| compound | symmetry | case | functional | remark | A_iso(¹⁷⁷Hf) [MHz] | ¹⁷⁷Hf dipolar HFC A_dip (A∥ = A_iso + 2A_dip) [MHz] |
|---|---|---|---|---|---|---|
| monoclinic HfO2 | P21/c | W on Hf's site next to a vacancy of O, charge -2, spin 1, on the O site with 3 Hf at a mean 2.08 Å, about C1 symmetry, nucleus: Hf with 6 O at 2.06 to 2.38 Å and 1 W at 2.75 Å, 2.75 Å from the atom with the most spin | PBEsol on HSE06 geometries | hardly checked against measurements for such a metal; the ground state is unsure; the isotropic part lacks core polarization | -16.6 | -1.02 |
| HZO (HfZrO4) | No. 7 | Si–N complex (Si_Hf–N_O), polar orthorhombic phase, Hf and Zr in alternate (001) planes, charge +2, spin 1/2, on the O site with 2 Hf and 2 Zr at a mean 2.19 Å, about C1 symmetry, nucleus: Hf with 7 O at 2.09 to 2.24 Å, 3.5 Å from the atom with the most spin | DD-PBE0 on HSE06 geometries | the isotropic part lacks core polarization | -4.62 | -0.33 |